First-principles data

compound	space group	method	result
Y4RhSe2S	P2/m, No. 10	r2SCAN	nearest-neighbour Y–Rh distance 2.73 Å; nearest-neighbour Y–S distance 2.80 Å; nearest-neighbour Y–Se distance 2.92 Å
Zr3Ni3PdAs4	Pm	r2SCAN	nearest-neighbour Ni–As distance 2.34 Å; nearest-neighbour Pd–As distance 2.50 Å; nearest-neighbour Zr–As distance 2.62 Å
Ti4Mn5Al	P4/mmm, No. 123	r2SCAN	nearest-neighbour Ti–Mn distance 2.60 Å; nearest-neighbour Mn–Al distance 2.62 Å
Gd5Sn4	Pnma	r2SCAN	distance between nearest tin atoms 2.92 Å; nearest-neighbour Gd–Sn distance 3.08 Å
Gd2Re3Si5	P4/mnc, No. 128	r2SCAN	nearest-neighbour Re–Si distance 2.46 Å; nearest-neighbour Gd–Si distance 2.85 Å
Zr2BeAs	P2_1/m, No. 11	r2SCAN	nearest-neighbour Be–As distance 2.31 Å; nearest-neighbour Zr–Be distance 2.68 Å
Mg2Ag8Sb	C2/m, No. 12	r2SCAN	distance between nearest silver atoms 2.83 Å; nearest-neighbour Mg–Ag distance 2.83 Å; nearest-neighbour Ag–Sb distance 2.96 Å
Sr3Au2Sn7	P2/m, No. 10	r2SCAN	nearest-neighbour Au–Sn distance 2.67 Å; nearest-neighbour Sr–Sn distance 3.39 Å
Y2Mg2Fe	I4/mmm, No. 139	r2SCAN	nearest-neighbour Y–Fe distance 2.99 Å; distance between nearest magnesium atoms 3.09 Å
C8H14O4	P2_1/c, No. 14	r2SCAN+rVV10	nearest-neighbour C–H distance 1.09 Å; nearest-neighbour C–O distance 1.21 Å
Mg8Au2In	Imm2	r2SCAN	nearest-neighbour Mg–Au distance 2.74 Å; nearest-neighbour Mg–In distance 2.90 Å
AuZn3	P63/mmc	r2SCAN	distance between nearest zinc atoms 2.73 Å; nearest-neighbour Au–Zn distance 2.74 Å
Ba3GaS4Br	Pnma	r2SCAN+rVV10	nearest-neighbour Ga–S distance 2.24 Å; nearest-neighbour Ba–S distance 3.02 Å; nearest-neighbour Ba–Br distance 3.27 Å
CaCr6S8	R-3, No. 148	r2SCAN	nearest-neighbour Cr–S distance 2.33 Å; nearest-neighbour Ca–S distance 2.77 Å
BiMgF5	C2/c, No. 15	r2SCAN	nearest-neighbour Mg–F distance 1.94 Å; nearest-neighbour Bi–F distance 2.21 Å
BaSrBiSbO6	P-1, No. 2	r2SCAN	nearest-neighbour Sb–O distance 2.00 Å; nearest-neighbour Bi–O distance 2.31 Å; nearest-neighbour Sr–O distance 2.55 Å; nearest-neighbour Ba–O distance 2.69 Å
FeTaTe2	P2_1/c, No. 14	r2SCAN+rVV10	distance between nearest iron atoms 2.36 Å; nearest-neighbour Fe–Te distance 2.59 Å; nearest-neighbour Fe–Ta distance 2.67 Å
Sr2Ga5Ge3	P-4m2, No. 115	r2SCAN	nearest-neighbour Ga–Ge distance 2.54 Å; distance between nearest germanium atoms 2.63 Å; distance between nearest gallium atoms 2.65 Å; nearest-neighbour Sr–Ga distance 3.39 Å
Ca2YGa4	Immm, No. 71	r2SCAN	distance between nearest gallium atoms 2.41 Å; nearest-neighbour Ca–Ga distance 3.09 Å; nearest-neighbour Y–Ga distance 3.22 Å
La5NiZn4	P4/mmm	r2SCAN	nearest-neighbour La–Ni distance 3.10 Å; nearest-neighbour La–Zn distance 3.23 Å
Sc3Ni20P6	Fm-3m	r2SCAN	nearest-neighbour Ni–P distance 2.16 Å; nearest-neighbour Sc–Ni distance 2.58 Å
SnN2	Pa-3, No. 205	r2SCAN	distance between nearest nitrogen atoms 1.48 Å; nearest-neighbour Sn–N distance 2.20 Å
Ca2Ni2Zn	C2/c, No. 15	r2SCAN	distance between nearest nickel atoms 2.44 Å; nearest-neighbour Ni–Zn distance 2.47 Å; nearest-neighbour Ca–Ni distance 2.92 Å
AgNb3S6	P6_3/mcm, No. 193	r2SCAN	nearest-neighbour Nb–S distance 2.47 Å; nearest-neighbour Ag–S distance 2.68 Å